DFT results

At the PBEsol level, Cu replacing Zn in Li1 Na1 O2 Zn1 (P3m1) (1 in every 9 substituted) shows a M_tot per cell of 1 μB and a largest local magnetic moment (spin contribution) of 0.523 μB.